DFT results

r²SCAN+rVV10 gives the reaction O-H* + Zr(NMe2)4 → O-Zr(NMe2)3* + HNMe2 (first ligand exchange) on a-SiO2 (4.1 OH/nm²) (simulation box cross-sectional area: 1.45 nm2) (remark: this method missed its lab check on barriers; a higher saddle may lie on the way; a lower path may exist; one patch of a glass that a learned potential made; other bonds change too; the saddle covers only a later part of the step) an activation barrier from the start of the path of 0.24 eV, an E(TS) − E(separated reactants) of -2.32 eV and an overall activation energy (maximum energy increase from any state to any later state, including desorption) of 0.93 eV.